Simulation summary

Crystal & System & Functional & Remark & Shortest C–host distance [Å] & Number of nearest neighbors of C \\
\hline
an extra C atom in amorphous W64B20N16 & mean over cells, at the most stable site & r2SCAN & a most stable site has a host atom moved to another place, and a lower one may have been missed; a learned potential made the glass & 1.94 & 6 \\